triclinic KC₂O₄N₅·2H₂O [No. 1] / r2SCAN+rVV10 / theoretical band gap 2.93 eV
tetragonal ZnNb₄Ti [No. 123] / r2SCAN meta-GGA / mean Bader basin volume (Ti) 12.4 Å³ / mean Bader basin volume (Nb) 18.7 Å³ / mean Bader basin volume (Zn) 15.9 Å³
cubic Cu₇YO₁₂ [No. 204] / r2SCAN meta-GGA / mean Bader basin volume (Y) 11.6 Å³ / mean Bader basin volume (Cu) 7.8 Å³ / mean Bader basin volume (O) 10.2 Å³
monoclinic Ra₂AmB₂O₆ [No. 12] / HSE06 hybrid DFT / theoretical least direct gap 0.79 eV
monoclinic HfAgRbS₃ [No. 11] / r2SCAN meta-GGA / mean electron mass 0.90 electron masses
orthorhombic Al₃Cu₂PdZrSc₂ [No. 38] / r2SCAN meta-GGA / resistivity times mean free path along worst axis 18.6 ×10⁻¹⁶ Ω m²
orthorhombic In₇Cu₅Ca [No. 44] / r2SCAN meta-GGA / colour CIELAB (L*) 88 / colour CIELAB (a*) 0.00 / colour CIELAB (b*) 1 / colour CIELAB (C*) 1
KUCl5 [C2/c] / HSE06 hybrid DFT / theoretical least direct gap 3.37 eV
hexagonal Pt₃Ni₂Y [No. 191] / r2SCAN meta-GGA / absorption of a small sphere in water (400 to 700 nm) 15 μm²/μm³ / absorption of a small sphere in water (700 to 1350 nm) 3.6 μm²/μm³
rhombohedral IrSrF₆ [No. 148] / r2SCAN meta-GGA / gap slope with pressure -15.8 meV/GPa / theoretical gap slope with log volume 0.20 eV / theoretical least direct gap slope with log volume 0.26 eV / log moment slope with log volume 0.01 / hydrostatic bulk modulus 12.4 GPa
monoclinic CuPd₂Sr₆ [No. 12] / r2SCAN+rVV10 / bulk modulus 19 GPa
hexagonal Ti₂SiN [No. 194] / r2SCAN meta-GGA / nearest neighbours (Ti–N) 2.09 Å / nearest neighbours (Ti–Si) 2.64 Å